Computed values

SiBr$_{4}$ on Si(100)-(2×1) where every dimer carries one OH on one atom and one H on the other, the OH always on the same side of the row (adsorbed as the whole molecule, 0.85 per square nanometre) was studied in rev-vdW-DF2//r2SCAN+rVV10 (remark: not checked against measurements), where its adsorption energy (negative if bound) equals -0.44 eV.
Within ωB97M-V//r2SCAN+rVV10, HCOOH on a Ge(100)-(2×1) slab whose dimer atoms each carry one H (adsorbed as the whole molecule, 0.78 per square nanometre) (remark: not checked against measurements) is found to have an adsorption energy (negative if bound) of -0.37 eV.